Computed values

We ran HSE on RbNaIn2Te4 (R-3m) and found that its computed smallest direct band-gap energy E_g,dir is 1.10 eV.
We ran HSE on Na2CuN (Pbcm) and found that its computed smallest direct band-gap energy E_g,dir is 1.68 eV, its theoretical density is 3.33 g/cm³ and its decomposition energy (negative if stable) is 99 meV atom⁻¹.
When KAlW2O8 (P-3m1) is calculated with HSE, the computed smallest direct band-gap energy E_g,dir is 6.30 eV.
We ran HSE on LiBeP (P4/nmm) and found that its computed smallest direct band-gap energy E_g,dir is 2.24 eV.
When BiSbTe3 (R3m) is calculated with HSE, the computed smallest direct band-gap energy E_g,dir is 0.69 eV.
When Li3TaS4 (I-43m) is calculated with HSE, the computed smallest direct band-gap energy E_g,dir is 2.95 eV and the theoretical density is 3.52 g/cm³.
When Ca2MnO3 (C2/m) is calculated with r2SCAN+U, the computed smallest direct band-gap energy E_g,dir is 3.59 eV.
We ran r2SCAN+D4 on Si3I3Br4 (P-1) and found that its computed smallest direct band-gap energy E_g,dir is 2.88 eV.